When Ag2PdY (I4/mmm, #139) is calculated with the RPA on the bulk modulus (on r²SCAN's orbitals), the random phase approximation (RPA) bulk modulus B is 105 GPa.